{"formula": "W2SSe3", "sg": "C2/m", "case": "sheet, 2 layers", "xc": "PBE+D3(BJ)", "electron affinity [eV]": 3.92}
{"formula": "ordered Zr0.5Ti0.5O2 (010) surface", "sg": "P2_1/m", "case": "5.8 Å thick film", "xc": "r2SCAN meta-GGA", "electron affinity [eV]": 3.31}
{"formula": "HInO2", "sg": "Pmn21", "case": "(100) surface, 13.3 Å film", "xc": "DFT (PBE)", "electron affinity [eV]": 4.90}
{"formula": "Sr2HfO4", "sg": "Pbam", "case": "(010) surface, 15.5 Å film", "xc": "DFT (PBE)", "electron affinity [eV]": 1.50}
{"formula": "InSb", "case": "(110) film, ≈9 Å thick, Sb → As substitution at the outermost Sb sites", "xc": "DFT (PBE)", "electron affinity [eV]": 4.16}
{"formula": "CdSnO3", "case": "(0001) film, ~15 Å thick, indexed on the ordered crystal's axes, outermost Cd replaced by Sr", "xc": "HSE06@PBE", "electron affinity [eV]": 1.13}
{"formula": "CdSnP2 (11-20) surface", "sg": "R3m", "case": "4.2 Å thick film", "xc": "PBEsol+D3(BJ)", "electron affinity [eV]": 4.25, "experiment": "CdSnP2 (chalcopyrite, I-42d): electron affinity 4.41 eV"}
{"formula": "ordered Si0.5Ge0.5 (001) surface", "sg": "Pmma", "case": "slab thickness 5.5 Å, H-passivated", "xc": "HSE06@PBE", "electron affinity [eV]": 3.02}